{"compound": "bare Cu(111)", "system": "reaction Mo(cht)(CO)3 → C10H7MoO3* + H* (by C-H scission; Mo(cht)(CO)3 = tricarbonyl(cycloheptatriene)molybdenum), 0.88 nm² cell", "method": "optB88-vdW//r2SCAN+rVV10", "remark": "r2SCAN+rVV10 missed its lab check on barriers; crowded by its periodic images", "transition-state energy relative to the separated reactants [eV]": -0.03}
{"compound": "hydroxylated m-ZrO₂(1̄11) with 4.5 × 10¹⁴ bridging OH/cm²", "system": "reaction [C4H10O3P]H* + Ru(EtCp)2 → [C4H10O3P]Ru(EtCp)* + EtCpH (Ru(EtCp)2 = bis(ethylcyclopentadienyl)ruthenium) at a full inhibitor layer of butylphosphonic acid (bound by BuPO3H2 + OH* → PC4H10O3* + H2O; 4.5 per nm²), 1.33 nm² supercell", "method": "ωB97M-V//r2SCAN+rVV10", "remark": "not checked against measurements; the reference layer relaxed to a lower form", "transition-state energy relative to the separated reactants [eV]": 2.32, "activation barrier relative to the adsorbed state [eV]": 3.30, "ΔE_r for forming the adsorbed products from the non-interacting reactants [eV]": 1.33, "reaction energy from the separated reactants to the separated products [eV]": 2.28}
{"compound": "OH-terminated amorphous SiO₂ (4.1 OH nm⁻²)", "system": "reaction [C2H2N3]* + Ru(tmm)(CO)3 → [C2H2N3]Ru(tmm)(CO)2* + CO (Ru(tmm)(CO)3 = tricarbonyl(trimethylenemethane)ruthenium) at a full inhibitor layer of 1,2,4-triazole (bound by triazole + OH* → C2H2N3* + H2O; 3.4 per nm²), less one molecule per cell,, 1.45 nm² supercell", "method": "rev-vdW-DF2//r2SCAN+rVV10", "remark": "not checked against measurements; from a constrained structure, not a true saddle; one patch of a glass that a learned potential made; the slab has a lower form", "transition-state energy relative to the separated reactants [eV]": 1.33, "activation barrier relative to the adsorbed state [eV]": 1.94}
{"compound": "OH-terminated amorphous HfO₂ (6.7 OH nm⁻²)", "system": "reaction O-H* + HfCp2Me2 → O-Hf(C5H5)2Me* + CH4 (HfCp2Me2 = bis(cyclopentadienyl)dimethylhafnium) at a full inhibitor layer of butanethiol (bound by BuSH + OH* → C4H9S* + H2O; 3.3 per nm²), less one molecule per cell,, 1.19 nm² supercell", "method": "ωB97M-V//r2SCAN+rVV10", "remark": "not checked against measurements; one patch of a glass that a learned potential made; the top may be a constrained point on the way into the layer", "transition-state energy relative to the separated reactants [eV]": -0.54, "shift of the transition-state energy by the inhibitor, inhibited less uninhibited surface, each at its best site [eV]": -0.21}
{"compound": "clean Ru(0001)", "system": "reaction HfCpCl3 → Hf(C5H5)Cl2* + Cl* (HfCpCl3 = trichloro(cyclopentadienyl)hafnium) at a full inhibitor layer of bis(dimethylamino)dimethylsilane (bound by SiMe2(NMe2)2 → SiC6H17N2* + ½ H2; 1.9 per nm²), less one molecule per cell,, 1.57 nm² supercell", "method": "optB88-vdW//r2SCAN+rVV10", "remark": "not checked against measurements", "transition-state energy relative to the separated reactants [eV]": -1.87, "activation barrier relative to the adsorbed state [eV]": 0.14, "shift of the transition-state energy by the inhibitor, inhibited less uninhibited surface, each at its best site [eV]": 0.42, "ΔE_r for forming the adsorbed products from the non-interacting reactants [eV]": -2.11}
{"compound": "OH-terminated amorphous Al₂O₃ (7.2 OH nm⁻²)", "system": "reaction O-H* + Ru(tmm)(CO)3 → O-Ru(CO)3(tmm·H)* (Ru(tmm)(CO)3 = tricarbonyl(trimethylenemethane)ruthenium) at a full inhibitor layer of acetylacetone (enol) (bound by Hacac + OH* → C5H7O2* + H2O; 3.6 per nm²), 1.11 nm² supercell", "method": "rev-vdW-DF2//r2SCAN+rVV10", "remark": "not checked against measurements; a higher saddle may lie on the way; a surface atom is drawn up, over an unknown barrier; an unconfirmed saddle; one patch of a glass that a learned potential made; the slab has a lower form", "transition-state energy relative to the separated reactants [eV]": 2.10, "activation barrier relative to the adsorbed state [eV]": 2.60, "shift of the transition-state energy by the inhibitor, inhibited less uninhibited surface, each at its best site [eV]": 1.40}
{"compound": "bare W(110)", "system": "reaction [C2H5O]* + Ru(tmm)(CO)3 → [C2H5O]Ru(tmm)(CO)2* + CO (Ru(tmm)(CO)3 = tricarbonyl(trimethylenemethane)ruthenium) at a full inhibitor layer of ethanol (bound by EtOH → C2H5O* + ½ H2; 6.7 per nm²), 1.48 nm² cell", "method": "rev-vdW-DF2//r2SCAN+rVV10", "remark": "not checked against measurements; from a constrained structure, not a true saddle", "transition-state energy relative to the separated reactants [eV]": 5.23, "activation barrier relative to the adsorbed state [eV]": 5.57}
{"compound": "NH₂/NH-terminated amorphous Si₃N₄ (4.3 NH₂/nm², 4.3 NH/nm²)", "system": "reaction [C5H7O2]* + Mo(NtBu)2(NMe2)2 → NMe2* + [C5H7O2]Mo(NtBu)2(NMe2) (Mo(NtBu)2(NMe2)2 = bis(tert-butylimido)bis(dimethylamido)molybdenum) at a full inhibitor layer of acetylacetone (enol) (bound by Hacac + NH2* → C5H7O2* + NH3; 3.4 per nm²), 1.16 nm² supercell", "method": "ωB97M-V//r2SCAN+rVV10", "remark": "not checked against measurements; from a constrained structure, not a true saddle; its edge-sharing tetrahedra may be unusually reactive; one patch of a glass that a learned potential made; the slab has a lower form", "transition-state energy relative to the separated reactants [eV]": 4.50}
{"compound": "bare Mo(110)", "system": "reaction Ta(NMe2)5 → TaC8H24N4* + C2H6N* (Ta(NMe2)5 = pentakis(dimethylamido)tantalum), 1.12 nm² cell", "method": "r2SCAN+rVV10", "remark": "this method missed its lab check on barriers; the saddle may be that of another motion", "transition-state energy relative to the separated reactants [eV]": -1.27}
{"compound": "clean Co(0001)", "system": "reaction Ru(tmm)(CO)3 → C7H5O3Ru* + H* (by C-H scission; Ru(tmm)(CO)3 = tricarbonyl(trimethylenemethane)ruthenium) at a full inhibitor layer of (dimethylamino)trimethylsilane (bound by SiMe3(NMe2) → SiC5H14N* + ½ H2; 2.0 per nm²), 1.47 nm² supercell", "method": "r2SCAN+rVV10", "remark": "not checked against measurements; the inhibitors move aside, over an unknown barrier; the top may be a constrained point on the way into the layer", "transition-state energy relative to the separated reactants [eV]": -0.12, "shift of the transition-state energy by the inhibitor, inhibited less uninhibited surface, each at its best site [eV]": 2.27}
{"compound": "Si₃₂P₄O₇₄ supercell representing PSG with Si/P = 8", "system": "reaction Si-O + HBr → Si-Br + H-O of one molecule with one Si-O bond, a single 1.63 Å bond, picked for its low product energy, between the attacked Si (bound to 4 O) and the leaving O (bound to 2 Si, bond angle 137°)", "method": "r2SCAN+rVV10", "remark": "barely checked against measurements; the glass is a bond-switching model; probably about 0.2 eV too low, to judge by coupled cluster on molecules", "TS energy (relative to the isolated molecule and bare glass) [eV]": 2.23, "activation energy relative to the molecule's lowest-energy state next to the bond [eV]": 2.67}
{"compound": "clean TiN (100) facet", "system": "reaction [CH3S]* + Ru(EtCp)2 → EtCp* + [CH3S]Ru(EtCp) (Ru(EtCp)2 = bis(ethylcyclopentadienyl)ruthenium) at a full inhibitor layer of methanethiol (bound by MeSH → CH3S* + ½ H2; 6.2 per nm²), 1.78 nm² supercell", "method": "optB88-vdW//r2SCAN+rVV10", "remark": "not checked against measurements; from a constrained structure, not a true saddle", "transition-state energy relative to the separated reactants [eV]": 5.25, "activation barrier relative to the adsorbed state [eV]": 6.16}